Simulation summary

crystal  space group  method  result
Ni-Ga-Sn compound Ni12GaSn3  P4/mmm, tetragonal  DFT (r2SCAN)  resistivity times mean free path along worst axis 49.0 ×10⁻¹⁶ Ω m²; spin polarisation of current 24 %
LaPd3Pt2  P6/mmm  DFT (r2SCAN)  resistivity times mean free path along worst axis 17.3 ×10⁻¹⁶ Ω m²
Ba-Rh-In-Sn compound BaRhIn3Sn  Pmma, orthorhombic  DFT (r2SCAN)  resistivity times mean free path along worst axis 32.2 ×10⁻¹⁶ Ω m²
As4Ni3PdTiZr2  Pm, monoclinic  DFT (r2SCAN)  resistivity times mean free path along worst axis 139 ×10⁻¹⁶ Ω m²
Zr2Cu3Al  P63/mmc  DFT (r2SCAN)  resistivity times mean free path along worst axis 14.0 ×10⁻¹⁶ Ω m²; spin polarisation of current -27 %
Y-Au-Zn-Ga compound YAu2ZnGa2  P-3m1, trigonal  DFT (r2SCAN)  resistivity times mean free path along worst axis 15.2 ×10⁻¹⁶ Ω m²
Ca-Pd-Bi compound CaPd14Bi  P4/mmm, tetragonal  DFT (r2SCAN)  resistivity times mean free path along worst axis 15.6 ×10⁻¹⁶ Ω m²
La10N3Si8  P-62m, hexagonal  DFT (r2SCAN)  resistivity times mean free path along worst axis 74.2 ×10⁻¹⁶ Ω m²
La2Pt4CuAs3 (lanthanum platinum copper arsenide)  P-4m2, tetragonal  DFT (r2SCAN)  resistivity times mean free path along worst axis 52.8 ×10⁻¹⁶ Ω m²
Fe-Ga-Al compound FeGaAl  I4mm, tetragonal  DFT (r2SCAN)  resistivity times mean free path along worst axis 268 ×10⁻¹⁶ Ω m²
Ti-Ta-Mn-Fe compound TiTaMnFe  P4mm, tetragonal  DFT (r2SCAN)  resistivity times mean free path along worst axis 34.5 ×10⁻¹⁶ Ω m²; spin polarisation of current -5 %
Sc-Rh compound ScRh5  Cmmm, orthorhombic  DFT (r2SCAN)  resistivity times mean free path along worst axis 12.7 ×10⁻¹⁶ Ω m²
Nb-Cr-Al compound Nb3Cr8Al  R3m, rhombohedral  DFT (r2SCAN)  resistivity times mean free path along worst axis 21.4 ×10⁻¹⁶ Ω m²
Nb4GaSi (niobium gallium silicide)  P4/mcc, tetragonal  DFT (r2SCAN)  resistivity times mean free path along worst axis 20.2 ×10⁻¹⁶ Ω m²
Mg-In-Sn compound Mg5InSn4  P4/mmm, tetragonal  DFT (r2SCAN)  resistivity times mean free path along worst axis 8.79 ×10⁻¹⁶ Ω m²
Mg-Ga compound Mg2Ga  P-62c, hexagonal  DFT (r2SCAN)  resistivity times mean free path along worst axis 25.2 ×10⁻¹⁶ Ω m²